the aqueous cleavage of the Si-O bond of SiH3-OH by H3PO4, 3 further explicit waters, etchant at 1 mol/L, associative path
functional: DLPNO-CCSD(T)/CBS//B3LYP-D4 plus ωB97M-V/SMD solvation
remark: this method missed its lab check; the change with temperature is unreliable
log₁₀(k_TST/s⁻¹) per bond (80 °C, [etchant] = 1 M): 0.6
log₁₀(k_TST/s⁻¹) per bond (160 °C, [etchant] = 1 M): 1.2

bare Ru(0001) surface, band of the bend of CH bonded to two C and Ru (mixed with the bend of NH bonded to C and Ru; C-C stretch of CH bonded to two C and Ru; the 4th highest in wavenumber of 7 such; 3 modes per cell) at the reacting site after the step aniline → NHPh* + H* (aniline dissociates at a bond to H), simulation cell of 1.0 nm²
functional: rev-vdW-DF2
remark: not checked against measurements; the product may have lower forms
IR intensity per cell from the dynamic dipole normal to the surface: 0.7 km/mol

clean TiN(100) surface, reaction Mo(NtBu)2(NMe2)2 → Mo(NtBu)2(NMe2)* + NMe2* (Mo(NtBu)2(NMe2)2 = bis(tert-butylimido)bis(dimethylamido)molybdenum) at a full inhibitor layer of acetylacetone (enol) (bound by Hacac → C5H7O2* + ½ H2; 3.4 per nm²), less one molecule per cell,, supercell area of 1.78 nm²
functional: r2SCAN+rVV10
remark: not checked against measurements; a product has no bond to the surface, and might desorb
reaction energy from the separated reactants to the adsorbed products: -0.15 eV

Al-decorated Σ5 (210)[001] symmetric tilt GB in face-centred cubic Ir, substitutional at Ir site, 3.03 solute atoms/nm²
functional: r²SCAN
minimum Al-Ir distance: 2.38 Å
Bader charge on the aluminum solute: 2.26 e
increase in normal expansion over the pure, solute-free grain boundary: -0.08 Å

bare Cu(111) surface, reaction Hf(NEtMe)4 → Hf(NEtMe)3* + NEtMe* (Hf(NEtMe)4 = tetrakis(ethylmethylamido)hafnium) at a full inhibitor layer of butanethiol (bound by BuSH → C4H9S* + ½ H2; 6.1 per nm²), supercell area of 1.48 nm²
functional: r2SCAN+rVV10
remark: not checked against measurements; a higher saddle may lie on the way; a surface atom is drawn up, over an unknown barrier; from a constrained structure, not a true saddle; includes a rearrangement of the surface; the top may be a constrained point on the way into the layer
saddle-point energy relative to the isolated reactants: 2.61 eV
shift of the transition-state energy by the inhibitor, inhibited less uninhibited surface, each at its best site: 4.12 eV

hydroxylated monoclinic HfO2(-111), with 2.3 terminal OH and 2.3 bridging OH per nm², C atom (bonded to O and 2 C, and to O of the surface) of intact adsorbed hexafluoroacetylacetone (enol), coverage 0.76 per nm²
functional: PBEsol ΔSCF on r2SCAN+rVV10 geometries
remark: not checked against measurements; at best metastable, as a reacted form is lower; a bond of the surface opens
XPS chemical shift of C 1s referenced to C bound to O and 2 C in gaseous Hhfac, with bond lengths to heavy atoms of 1.31, 1.36 and 1.52 Å: -0.25 eV

(101) surface of α-cristobalite SiO₂ with a single-silanol density of 4.9 nm⁻², intact adsorbed ZnCl2, at a coverage of 0.61/nm²
functional: r2SCAN on r2SCAN+rVV10 geometries
adsorbate-induced vacuum level shift relative to the adsorbate-free surface: 0.59 eV

amorphous Si3N4 with 4.3 NH2 and 4.3 NH per nm², N,N-dimethylaniline adsorbed, 1.16 nm² cell
functional: rev-vdW-DF2//r2SCAN+rVV10
remark: not checked against measurements; one patch of a glass that a learned potential made; the reference surface relaxed to a lower form; the slab has a lower form
molecular adsorption energy, E(surface + molecule) − E(surface) − E(molecule): -0.71 eV

Al₇InN₈ [Cm], niobium on the indium site (Nb_In), ordered phase of the alloy
functional: DD-RSH-CAM
full width at half maximum of the emission band at 300 K for hole capture at charge +1: 0.62 eV

dissociation of adsorbed MoCl₅ into adsorbed MoCl₄ and Cl on Mo-covered, Si-terminated tetragonal MoSi₂(112) (19.4 Mo nm⁻²), A = 1.24 nm²
functional: r2SCAN+rVV10//rev-vdW-DF2
remark: the same calculation in rev-vdW-DF2 missed its lab check on clean surfaces' barriers; the saddle has no imaginary mode on a rigid slab; the clean surface's value is doubtful; further bonds break past the saddle
difference in gas-referenced transition-state energy between the covered and clean surfaces (covered − clean): -4.91 eV

the gas-phase dissociation 4-MeC6H4NH2⁺ → C7H7 (SMILES Cc1cc[c]cc1) + NH2⁺, parent molecule: 4-methylaniline
functional: ωB97M-V//ωB97X-D3(BJ)
remark: not checked against measurements
E_diss at 0 K: 8.32 eV

InP:S (F-43m, N_S = 7.3×10²⁰ cm⁻³, 3.7% of P sites), neutral dopants in a periodic supercell, lattice constants fixed at the undoped r2SCAN+rVV10 values, without SOC
functional: HSE06 on r2SCAN geometries
remark: this method missed its lab check
theoretical shift in bandgap energy from the undoped to the doped crystal (host-like band edges): -0.123 eV

Mg₂Ni₃P [R-3m]
functional: r²SCAN
remark: not checked against measurements
Sharvin conductance per unit area through the (0001) plane: 1.01 ×10¹⁵ S/m²
Sharvin conductance per unit area through the (10-10) plane: 0.542 ×10¹⁵ S/m²
Sharvin conductance per unit area through the (11-20) plane: 0.531 ×10¹⁵ S/m²
Sharvin conductance per unit area through the (10-11) plane: 0.588 ×10¹⁵ S/m²
ballistic conductance per area, mean over all planes: 0.718 ×10¹⁵ S/m²

Al₂O₃ (amorphous, 7.2 surface OH per nm²), surface O atom (bonded to H and 2 Al; donating an H bond to O; 2.5 Å below the adsorbate-free surface's top heavy atom) beside reacted AlMe3 (split into C2H6Al (on O) and CH3 (on Al)), at a coverage of 0.90/nm²
functional: HSE06 ΔSCF on r2SCAN+rVV10 geometries
remark: its lab check passed, but had no case like this; one small patch, and a learned potential made the glass; the surface is metastable, as it has a lower form; other products may be lower
O 1s BE (vs. E_vac of the adsorbate-free surface, one-point calibration to experiment): 538.19 eV
O 1s binding energy shift relative to the substrate peak: 2.20 eV

rutile tin dioxide, chromium on the tin site (Cr_Sn)
functional: DD-RSH-CAM
remark: this charge state isn't settled
nearest-neighbour distance dNN of Cr (neighbour: O), charge +2: 1.88 Å
off-centre displacement of the Cr atom at charge +2: 0.16 Å
nearest-neighbour distance dNN of Cr (neighbour: O), charge +1: 1.88 Å
off-centre displacement of the Cr atom at charge +1: 0.10 Å
nearest-neighbour distance dNN of Cr (neighbour: O), charge 0: 1.94 Å
off-centre displacement of the Cr atom at charge 0: 0.00 Å

amorphous InGaZnO₄ (a-InGaZnO₄), In atom (bonded to 6 O at 2.05 to 2.28 Å), pristine structure from quench run 6
functional: HSE06 on r2SCAN geometries
remark: such values missed their lab check, which had only other elements; a learned potential made the glass
C_Q(¹¹⁵In): 212 MHz